Within r2SCAN+rVV10, the reaction SiMe3(NMe2) → SiMe3* + NMe2* (opening one of the surface's Si-Si bonds; SiMe3(NMe2) = (dimethylamino)trimethylsilane) on H/Si(100)-(2×1) at one H per dimer atom (lateral cell area: 1.18 nm²) (remark: this method missed its lab check on barriers) is found to have an activation barrier (from the adsorbed state) of 2.03 eV and a transition-state energy (relative to the separated reactants) of 1.59 eV.

Within DD-PBE0, interstitial oxygen in amorphous gallium zinc oxide (Ga:Zn = 2:1) (peroxide when q = 0, with d(O–Ga) = 2.04, 2.21 Å for one O, d(O–Zn) = 1.94 Å and d(O–Ga) = 2.03 Å for the other) (remark: a learned potential made the glass; not checked against measurements, and a related check on crystals missed; one site in one model) is found to have a transition level below conduction band (0/-2) of 2.31 eV and a transition level above valence band (0/-2) of 2.35 eV.

Within DFT-r2SCAN, an O atom (bonded to 1 In, 1 Ga and 1 Zn; 3.99 Å from the defect) at an O vacancy holding one H (charge -1; as H on metal; the missing O was bonded to 2 In and 1 Ga; nearest metals Ga at 1.6 Å, In at 2.1 Å, In at 2.7 Å, Ga at 3.5 Å and Ga at 3.6 Å) in InGaZnO4 quenched into the amorphous state at 270 K ps⁻¹ (remark: not checked against measurements; a learned potential made the glass; it may ionize in a larger cell; metals trap two of the electrons, and in HSE06 such forms are almost never as stable as charge +1; without the cell's charged background, about 0.2 eV higher per unit of positive charge; with the core hole its sign may differ) is found to have an initial-state O 1s binding-energy shift (relative to its element's mean in the defect-free film) of -0.24 eV and an initial-state O 1s binding-energy shift (relative to the same atom without the defect) of -0.07 eV.

SiGe (F-43m) with In replacing 3.7% of the Si atoms (8.7×10²⁰ cm⁻³) (ordered alloy supercell, periodic charge-neutral doping, pristine r2SCAN lattice constants, SOC not included) was studied in HSE06 on r2SCAN geometries (remark: not checked against measurements), where its shift on doping of the lowest level into which the valence band edge splits equals -0.559 eV, its spectral weight of the lowest level into which the valence band edge splits equals 20 %, its shift on doping of the second-lowest level into which the valence band edge splits equals 0.293 eV and its spectral weight of the second-lowest level into which the valence band edge splits equals 78 %.

Within HSE06-D3//r2SCAN+rVV10, acetylacetone (enol) adsorbed on bare bixbyite Y2O3(111) (coverage 0.52 per nm², reacted: split into C5H7O2 (on Y) and H (on O), 1 O-H bond opened) (remark: other products may be lower) is found to have a reactive adsorption energy from the gas (negative if exothermic) of -3.46 eV.

Within r2SCAN-D4//ωB97X-D3(BJ), Cl⁺ fragment ion production via e⁻ + InF2Cl → InF2 + Cl⁺ + 2e⁻ in the gas phase (remark: not checked against measurements) is found to have a thermochemical threshold energy at 0 K of 16.55 eV.

The reaction SiH2Cl* → SiHCl* + H* (decomposition of an adsorbed fragment; the group's H moves to a surface Ge atom that is bonded to its site, and its Si atom bonds to a surface Ge atom that is bonded to its site) at neighbouring atoms of two dimers in one row (Ge-SiH2Cl and Ge-Cl) on otherwise bare Ge(001)-(2×1) (2.56 nm² slab cell) was studied in r2SCAN+rVV10 (remark: not checked against measurements; a state with two lone dangling bonds may have a lower, spin-polarized form), where its reaction energy equals 0.17 eV.

The reaction O-H* + SiH3(NiPr2) → O-SiH3* + HNiPr2 (first ligand exchange) on amorphous SiO2 surface with an OH density of 4.1 nm⁻² (1.45 nm² slab cell) was studied in RPBE//r2SCAN+rVV10 (remark: r2SCAN+rVV10 missed its lab check on barriers; one patch of a glass that a learned potential made; the reference surface relaxed to a lower form), where its activation barrier (from the adsorbed state) equals 0.25 eV, its transition-state energy (relative to the separated reactants) equals 0.58 eV, its reverse barrier (from the adsorbed products) equals 0.36 eV and its overall barrier (largest rise from any state to a later one, desorption included) equals 0.58 eV.